{"compound": "Mn₃Pt", "space_group": "P4̄m2, tetragonal", "system": "-1.6% uniaxial deformation along [100]", "method": "r2SCAN", "density of states within about 0.4 eV of the Fermi energy [states/eV per atom]": 0.617, "maximum local spin moment [Bohr magnetons]": 3.484, "measured": "unstrained Mn3Pt (phase not stated): ordered moment 3 μB (for Mn, 77 K, atomically ordered)"}
{"compound": "Sb₄Se₃", "space_group": "R3̄m, rhombohedral", "method": "MS0", "density of states within about 0.4 eV of the Fermi energy [states/eV per atom]": 0.117}
{"compound": "Sc6AlGaO", "space_group": "I-4m2", "method": "SCAN", "density of states within about 0.4 eV of the Fermi energy [states/eV per atom]": 0.963}
{"compound": "Cu₆SnO₈", "space_group": "Fm3̄m, cubic", "system": "P = 6 GPa", "method": "r²SCAN+D3(BJ)", "density of states within about 0.4 eV of the Fermi energy [states/eV per atom]": 0.416}
{"compound": "VCoGe", "space_group": "Pnma, orthorhombic", "system": "ε_biax = +2% in the (100) plane", "method": "OFR2", "density of states within about 0.4 eV of the Fermi energy [states/eV per atom]": 0.960}
{"compound": "Nb16CuPt", "space_group": "Cmmm", "method": "r²SCAN+D3(BJ)", "density of states within about 0.4 eV of the Fermi energy [states/eV per atom]": 0.913}
{"compound": "LaMnC2", "space_group": "P41", "method": "PBEsol", "density of states within about 0.4 eV of the Fermi energy [states/eV per atom]": 0.481, "spin polarization ratio near the Fermi energy [%]": -50.75, "maximum local spin moment [Bohr magnetons]": 2.213}
{"compound": "Pb₅Si₈C", "space_group": "R3m, rhombohedral", "method": "LDA", "density of states within about 0.4 eV of the Fermi energy [states/eV per atom]": 0.405}
{"compound": "In₆NSb₂PAs₂", "space_group": "Cm, monoclinic", "system": "ε_biax = +2.4% in the (001) plane", "method": "r2SCAN", "density of states within about 0.4 eV of the Fermi energy [states/eV per atom]": 0.113, "strain energy Es [meV atom⁻¹]": 8.248, "mean in-plane stress σ∥ (positive = tensile) [GPa]": 1.985}
{"compound": "TaNiPt", "space_group": "C2/m", "system": "at 6 GPa", "method": "HSE06", "remark": "doubtful: the average over energy may be far from the value at the Fermi level itself, and can even change the other way", "density of states within about 0.4 eV of the Fermi energy [states/eV per atom]": 0.291}
{"compound": "La₁₀Ag₈ZnPt", "space_group": "I4/mmm, tetragonal", "method": "HSE06", "density of states within about 0.4 eV of the Fermi energy [states/eV per atom]": 0.729}
{"compound": "CaAuIn", "space_group": "Pnma, orthorhombic", "system": "P = 3 GPa", "method": "r2SCAN", "density of states within about 0.4 eV of the Fermi energy [states/eV per atom]": 0.405}
{"compound": "Ba₂CaScTi₂O₉", "space_group": "P3̄m1, trigonal", "method": "HSE06", "density of states within about 0.4 eV of the Fermi energy [states/eV per atom]": 0.374}
{"compound": "ZrTiMn₂Co₂", "space_group": "Pc, monoclinic", "method": "r2SCAN", "remark": "doubtful", "density of states within about 0.4 eV of the Fermi energy [states/eV per atom]": 0.884, "spin polarization ratio near the Fermi energy [%]": -18.20, "maximum local spin moment [Bohr magnetons]": 2.430}
{"compound": "TaV₃Cu₂", "space_group": "P1̄, triclinic", "method": "PBEsol", "density of states within about 0.4 eV of the Fermi energy [states/eV per atom]": 0.883, "energy per atom referenced to the Amm2 atomic arrangement [meV atom⁻¹]": 2.804}
{"compound": "VBr₃", "space_group": "C2/m, monoclinic", "system": "in the ferromagnetic phase", "method": "PBEsol+SOC", "density of states within about 0.4 eV of the Fermi energy [states/eV per atom]": 0.807, "maximum local spin moment [Bohr magnetons]": 1.922, "largest single-atom μ_orb (magnitude) [Bohr magnetons]": 0.069}